Calculated properties

Q: What does r²SCAN+rVV10 give for CmHI2 [R3m, no. 160]?
A: The formation energy is -1.33 eV/atom.

Q: What does r²SCAN+rVV10 give for Ba4CuPd2Zn [P-6m2, no. 187]?
A: The formation energy is -0.36 eV/atom.

Task: estimate the r²SCAN result for Mg2ZrCu [P4mm].
Answer: formation energy -0.06 eV/atom

Q: What does r²SCAN give for Au2BaGe [I-4m2, no. 119]?
A: The formation energy is -0.64 eV/atom.

Task: estimate the r²SCAN result for Ca3Hf2N6Pu [C2/m, no. 12].
Answer: formation energy -1.68 eV/atom

Task: estimate the r²SCAN result for B4Fe5Hf2 [Fmmm, no. 69].
Answer: formation energy -0.33 eV/atom

Task: estimate the r²SCAN+rVV10 result for AgBr6KSn2 [P1, no. 1].
Answer: formation energy -0.95 eV/atom

Q: What does r²SCAN+U give for As2CeCrO8 [P-3, no. 147]?
A: The formation energy is -2.19 eV/atom.

Task: estimate the r²SCAN result for PdAu5Zn6 [Immm].
Answer: formation energy -0.28 eV/atom

Q: What does r²SCAN give for Ge2RuY [Immm, no. 71]?
A: The formation energy is -0.67 eV/atom.

Q: What does r²SCAN give for Sc3IrAl3Ge2 [P-62m]?
A: The formation energy is -0.96 eV/atom.

Task: estimate the r²SCAN+rVV10 result for Eu3InO [Pm-3m, no. 221].
Answer: formation energy -1.57 eV/atom

Task: estimate the r²SCAN result for Y2Ga3Sn3 [Pmmm].
Answer: formation energy -0.47 eV/atom

Q: What does r²SCAN+rVV10 give for LaTeCl [Pnma]?
A: The formation energy is -2.37 eV/atom.

Task: estimate the r²SCAN+U result for CrIrO4 [Cmmm, no. 65].
Answer: formation energy -1.59 eV/atom

Q: What does r²SCAN give for CeEuNi2Sn4 [Amm2]?
A: The formation energy is -0.60 eV/atom.

Task: estimate the r²SCAN+rVV10 result for AsBa2Pd2Sb [P-6m2, no. 187].
Answer: formation energy -1.03 eV/atom

Task: estimate the r²SCAN result for WPd7 [I4/mmm].
Answer: formation energy -0.06 eV/atom

Q: What does r²SCAN give for Al8EuFe4 [I4/mmm, no. 139]?
A: The formation energy is -0.32 eV/atom.

Task: estimate the r²SCAN result for CuCrHfS4 [Cm].
Answer: formation energy -1.20 eV/atom

Q: What does r²SCAN give for Ca4Pt2Zn3 [C2/m, no. 12]?
A: The formation energy is -0.61 eV/atom.

Task: estimate the r²SCAN result for Cs2GaLi3S4 [Ibam, no. 72].
Answer: formation energy -1.46 eV/atom

Task: estimate the r²SCAN+rVV10 result for AlBS3 [Cmc2_1, no. 36].
Answer: formation energy -0.83 eV/atom

Q: What does r²SCAN give for B2O6PuRb2 [R-3m, no. 166]?
A: The formation energy is -2.72 eV/atom.